First-principles data

Al4Nb2Y in No. 139, neutral aluminum-on-niobium antisite defect (Al_Nb), 28-atom supercell | optB88-vdW (remark: doubtful: the average over energy may be far from the value at the Fermi level itself, and can even change the other way) | density of electronic states g(E) within roughly 0.4 eV on either side of the Fermi level 0.602 states/eV per atom
Sn3Ti5 in No. 193 | AM05 | density of electronic states g(E) within roughly 0.4 eV on either side of the Fermi level 0.969 states/eV per atom
Cr3TiC2Si2 in No. 156, chlorine substitutional on carbon (Cl_C) (next to 3 Cr and 3 Ti), 1-in-8 replacement | OFR2 | density of electronic states g(E) within roughly 0.4 eV on either side of the Fermi level 0.688 states/eV per atom | spin polarisation near the Fermi level 9.03 % | maximum site-projected spin moment 1.168 μB
Ni6CuIn5 in P-6m2, Ga substituting for In (site 2 of 4), 1 in 15 | BEEF-vdW | density of electronic states g(E) within roughly 0.4 eV on either side of the Fermi level 0.576 states/eV per atom